First-principles data

- CuHf$_3$O (space group Cmcm): r²SCAN shear modulus μ 83 GPa, Young's modulus E 214 GPa
- Bi$_2$CaSe$_4$ (space group R-3m): r²SCAN+rVV10 exfoliation energy per unit area 17.9 meV Å⁻²
- IrNiZr (space group Imma): GGA-PBEsol formation energy from the elements -0.65 eV atom⁻¹
- BiAg$_2$CsS$_3$ (space group P2$_1$/c): r²SCAN r2SCAN high-frequency relative permittivity 7.22